We ran GGA-PBEsol on a neutral Li vacancy (VLi) (site 1 of 3) in Tl2Li5 [#166] (28-atom cell, Li-rich growth conditions) and found that its defect formation enthalpy ΔH_f is 0.83 eV. We ran GGA-PBEsol on neutral interstitial W (W_i) in W4SrO12 [#229] (34 atoms per supercell, pure elements as reference) (remark: doubtful: the cell's symmetry or starting geometry may have kept it from a lower structure) and found that its defect formation enthalpy ΔH_f is 5.42 eV.